hybrid DFT (HSE06) predicts that Crᵢ-Ga_Si in Si (elemental silicon) (charge +1, spin 2, about Cs symmetry, nucleus: Si with 3 Si at 2.35 to 2.38 Å, 1 Ga at 2.53 Å and 1 Cr at 2.66 Å, 2.66 Å from the atom with the most spin, mean of 2 alike) (remark: the isotropic part lacks core polarization) has an isotropic ²⁹Si hyperfine parameter A_iso of 8.19 MHz and an anisotropic ²⁹Si hyperfine constant b (A∥ = a + 2b) of 2.30 MHz.
PBEsol on HSE06 geometries predicts that a Moᵢ center in 4H-carborundum (4H polytype, charge +3, spin 3/2, about C3v symmetry, nucleus: Si with 4 C at 1.84 to 1.99 Å and 1 Mo at 2.55 Å, 2.55 Å from the atom with the most spin, mean of 3 alike) (remark: the ground state is unsure; the isotropic part lacks core polarization) has an isotropic ²⁹Si hyperfine parameter A_iso of 1.17 MHz and an anisotropic ²⁹Si hyperfine constant b (A∥ = a + 2b) of 0.17 MHz.
DD-PBE0 on HSE06 geometries predicts that Al on Si's site next to interstitial K in α-quartz SiO2 (P3221) (charge +1, spin 1/2, about C1 symmetry, nucleus: Si with 4 O at 1.60 to 1.63 Å, 3.47 Å from the atom with the most spin) (remark: HSE06, which gave the structure, may spread the hole too far; the isotropic part lacks core polarization) has an isotropic ²⁹Si hyperfine parameter A_iso of 12.4 MHz and an anisotropic ²⁹Si hyperfine constant b (A∥ = a + 2b) of 0.37 MHz.